First-principles data

polar o-phase (Pca21) HfO2 (111) film with 5 layers of metal ions and vacuum on both sides, P ∥ c, 4 H2O(ads) per face and 1 H⁺ transferred (+ face → − face) per 45 Å² cell
functional: PBEsol on r2SCAN+rVV10 geometries
remark: not checked against measurements; some molecules are loosely bound and turn easily; sensitive to the arrangement of H
difference in vacuum energy level, positively poled face minus negatively poled face: 0.94 eV

amorphous HfO2 on amorphous Al2O3, O atom (bonded to 2 Hf at 1.93 to 1.94 Å with an angle of 154°; 5.7 Å from the defect's centre; 4.7 Å into the amorphous HfO2 from the interface) at an O vacancy (charge -1; spin moment 1 μB; 1.7 Å into the amorphous HfO2 from the interface) in a stack
functional: HSE06 ΔSCF
remark: atoms' shifts narrowly missed their lab check; one small model of the interface; the mean of any spin-split line; includes a wider rearrangement of the stack
O 1s binding energy shift relative to the average inside the defect-free amorphous HfO2: -0.42 eV

monoclinic ZrO2, H interstitial neighboring a H interstitial, charge 0, atom: O with 3 Zr at 2.04 to 2.19 Å, 1.9 Å from the defect
functional: HSE06 ΔSCF on r2SCAN geometries
remark: such values missed their lab check
ΔEB(O 1s) relative to the same site in the perfect lattice: -0.13 eV
O 1s core-level binding energy shift relative to the average over O sites in the perfect crystal: -0.38 eV

gaseous antimony trihydride (SbH3), Sb atom (bonded to 3 H), free gas-phase molecule
functional: RPBE ΔSCF on r2SCAN+rVV10 geometries
remark: its lab check passed, but lacked some of these elements; its calibration, in a metal, may not carry over
EB(Sb 3d5/2) (E_vac = 0, calibrated to one experimental line): 535.51 eV

amorphous phase of InGaZnO4 (3 K/ps quench), O atom (bonded to 1 Ga and 2 Zn at 1.80 to 1.91 Å), sample 2, generated by quenching, no defect introduced
functional: HSE06 on r2SCAN geometries
remark: such values missed their lab check; a learned potential made the glass
¹⁷O QCC (C_Q): 5.90 MHz

gaseous W(O)H, name: hydridooxotungsten
functional: binary-encounter-Bethe (BEB) theory on Hartree-Fock orbitals with an ωB97M-V threshold
remark: not checked against measurements; Hartree-Fock's electronic state may differ from DFT's
Maxwellian-averaged ionization rate coefficient at an electron temperature of 2 eV: 2.7e-16 m³/s
Maxwellian-averaged ionization rate coefficient at an electron temperature of 3 eV: 1.9e-15 m³/s
Maxwellian-averaged ionization rate coefficient at an electron temperature of 5 eV: 1.1e-14 m³/s
Maxwellian-averaged ionization rate coefficient at an electron temperature of 10 eV: 5.1e-14 m³/s

low quartz (SiO2), Fe interstitial, charge +2, spin 2, about C1 symmetry, nucleus: O with 2 Si at 1.67 Å and 1 Fe at 2.01 Å, 2.01 Å from the atom with the most spin, mean of 2 alike
functional: hybrid DFT (HSE06)
¹⁷O A-tensor eigenvalue of smallest magnitude: -4.16 MHz
¹⁷O principal hyperfine coupling constant (middle by magnitude): -6.28 MHz
largest-magnitude principal value of the ¹⁷O hyperfine tensor: -9.99 MHz
core contribution to the ¹⁷O Fermi contact term: 1.48 MHz

N2O adsorbed on ethylbenzene-precovered Ru(0001) (1.3 PhEt/nm²), 1.59 nm² cell, PhEt: ethylbenzene
functional: rev-vdW-DF2
net atoms-in-molecules (AIM) charge of the adsorbate: -1.26 e
work function shift upon adsorption: 0.19 eV
top harmonic vibrational frequency of the adsorbed species: 852 cm⁻¹